Calculated properties

Compound; Case; Theory; Remark; Arrhenius activation energy for reaction from the adsorbed state (250 °C) [eV]; Decadic logarithm of the rate coefficient in s⁻¹ for reaction out of the adsorbed state at 250 °C
bare TiN(100); "reaction Ru(EtCp)(NC4H4) → C11H12NRu* + H* (by C-H scission, on the surface's metal atoms; Ru(EtCp)(NC4H4) = (ethylcyclopentadienyl)(pyrrolyl)ruthenium) at a full inhibitor layer of acetic acid (bound by AcOH → C2H3O2* + ½ H2; 5.6 per nm²), less one molecule per cell,, 1.78 nm² cell, gas at 10 Pa"; transition-state theory on optB88-vdW//r²SCAN+rVV10; "not checked against measurements; from a constrained structure, not a true saddle; its electronic state is in doubt; with estimated vibrations"; 1.67; -3.0